compound  space group  theory  remark  net spin moment [μB per atom]  experiment
Y$_{5}$Sb$_{4}$S  No. 166  DFT-r2SCAN  -  0.00  -
BiBaNa  No. 189  DFT-HSE06  -  0.00  -
BiTe$_{2}$Se$_{6}$  No. 12  vdW-DF-cx  -  0.00  -
ThLa$_{2}$B$_{2}$N$_{4}$  No. 71  DFT-r2SCAN  -  0.00  -
Na4PbO4  P-1  DFT-r2SCAN  -  0.00  -
TbVO3  Pnma  DFT-r2SCAN  4f moments left out; the magnetic order is undecided  0.00  -
La5AlSi2O13  Pm  DFT-r2SCAN  -  0.00  -
TaTiO$_{4}$  No. 109  r2SCAN+U  -  0.00  -
Ag$_{2}$CaS$_{2}$  No. 141  r2SCAN+rVV10  -  0.00  -
orthorhombic TiNd$_{2}$O$_{5}$  -  r2SCANh  4f moments left out  0.00  -
Lu$_{2}$BaO$_{4}$  No. 63  DFT-r2SCAN  -  0.00  -
RhDySr$_{3}$O$_{6}$  No. 167  r2SCAN+rVV10  4f moments left out  0.00  -
TmP (thulium monophosphide)  No. 225  DFT-r2SCAN  4f moments left out  0.00  -
CoNi$_{2}$O$_{4}$ spinel  No. 227  DFT-r2SCAN  -  0.14  -
CdZn3Se4  I-42m  r2SCAN+rVV10  -  0.00  -
As2Te2S  R-3m  HSE06+D3  -  0.00  -
HoMn2  P63/mmc  DFT-r2SCAN  4f moments left out  0.00  saturation moment per atom 2.5 μB (C14 hexagonal Laves, 4 K, net of Ho and Mn sublattices, neutron profile refinement)
Ti$_{4}$LiN$_{5}$  No. 87  DFT-r2SCAN  -  0.00  -
Zr$_{4}$ON  No. 109  DFT-r2SCAN  -  0.00  -
AlSr$_{2}$NaP$_{3}$  No. 12  r2SCAN+rVV10  -  0.00  -
GaV$_{4}$GeC$_{2}$  No. 187  DFT-r2SCAN  -  0.00  -
PdMnTeO$_{6}$  No. 163  r2SCAN+U  -  0.00  -
Pt$_{3}$NbTa$_{2}$  No. 51  DFT-r2SCAN  -  0.00  -
SnAuBa  No. 44  DFT-r2SCAN  -  0.00  -
SnO (tin(II) oxide)  No. 31  r2SCAN+rVV10  -  0.00  -
CrSI  No. 59  r2SCAN+rVV10  the magnetic order is undecided  1.00  -
GaSr$_{2}$GeN  No. 11  DFT-r2SCAN  -  0.00  -
VSr$_{2}$Cl$_{6}$  No. 14  r2SCAN+U  the magnetic order is undecided  0.33  -
monazite-type thorium(IV) silicate  -  DFT-r2SCAN  -  0.00  -
Hg$_{2}$CuBSe$_{4}$  No. 82  r2SCAN+rVV10  -  0.00  -
Cd6PdO8  Fm-3m  DFT-r2SCAN  -  0.00  -
NbYN$_{2}$  No. 194  DFT-r2SCAN  -  0.00  -